First-principles data

## SiC (I-4m2), B substituting for C, under +0.5% of biaxial strain in the (001) plane, 12.5% B
PBE results
remark: doubtful
net spin moment of the cell: 0.168 μB
largest spin moment on one atom: 0.015 μB

## rocksalt tin telluride (Fm-3m), neutral Sn vacancy (V_Sn), 32 atoms per supercell
PBE results
remark: doubtful
net spin moment of the cell: 0.497 μB
largest spin moment on one atom: 0.065 μB

## trigonal Ga4TeSe2S (P3m1), neutral Ga vacancy (V_Ga) (site 2 of 4), 32 atoms per supercell
PBE+D4 results
remark: doubtful
net spin moment of the cell: 0.334 μB
largest spin moment on one atom: 0.070 μB

## orthorhombic NaSi2N3 (Cmc21), Cd replacing Na (Cd_Na), 16.7% Cd-doped
mBJ results
net spin moment of the cell: 1 μB
largest spin moment on one atom: 0.354 μB

## orthorhombic Cu2FeGeS4 (Fmm2), In replacing Fe (In_Fe), 1/4 substitution
PBE results
remark: doubtful: the moment doesn't fit the electron count, so bands are partly filled on this k-mesh
net spin moment of the cell: 3.399 μB
largest spin moment on one atom: 2.999 μB

## ferroelectric lithium niobate, W replacing Nb (W_Nb), 1/8 substitution
LDA results
remark: doubtful
net spin moment of the cell: 0.332 μB
largest spin moment on one atom: 0.123 μB

## InGa2Al3Te6, Zn substituting for Ga in a sheet, 1 in 6
r2SCAN results
net spin moment of the cell: 1 μB
largest spin moment on one atom: 0.114 μB

## tetragonal LiCuGa2S4 (I-42m), neutral antisite Cu on the Ga sublattice (Cu_Ga), 32 atoms per supercell
PBEsol results
remark: doubtful: the moment doesn't fit the electron count, so bands are partly filled on this k-mesh
net spin moment of the cell: 0.557 μB
largest spin moment on one atom: 0.100 μB

## GaAlB2N4 (P3m1), Hg substituting for Ga, 1 in 4
r2SCAN results
remark: doubtful
net spin moment of the cell: 1 μB
largest spin moment on one atom: 0.121 μB

## tetragonal Li4BaP2 (I41/amd), neutral antisite Li on the P sublattice (Li_P), 28 atoms per supercell
PBE results
remark: doubtful
net spin moment of the cell: 0.443 μB
largest spin moment on one atom: 0.084 μB

## zinc silicate phase II, B replacing Si (B_Si), 1/4 substitution
PBE results
net spin moment of the cell: 1 μB
largest spin moment on one atom: 0.154 μB

## monoclinic SnGe2O6 (C2/c), Ga replacing Sn (Ga_Sn), 1/4 substitution
PBEsol results
net spin moment of the cell: 1 μB
largest spin moment on one atom: 0.174 μB

## w-boron nitride (P63mc), Si replacing B (Si_B), 1/24 substitution
PBEsol results
remark: doubtful
net spin moment of the cell: 0.153 μB
largest spin moment on one atom: 0.009 μB

## cubic zirconia, neutral Zr vacancy (V_Zr), 24 atoms per supercell
PBE results
remark: doubtful: the moment doesn't fit the electron count, so bands are partly filled on this k-mesh
net spin moment of the cell: 3.723 μB
largest spin moment on one atom: 0.316 μB

## Si2C3 (R-3m), B substituting for C (next to 4 Si), 16.7% B
r2SCAN results
remark: doubtful
net spin moment of the cell: 0.272 μB
largest spin moment on one atom: 0.094 μB

## cubic Li3SrGaTe4 (P-43m), neutral antisite Ga on the Te sublattice (Ga_Te), 36 atoms per supercell
rSCAN results
remark: doubtful
net spin moment of the cell: 0.472 μB
largest spin moment on one atom: 0.025 μB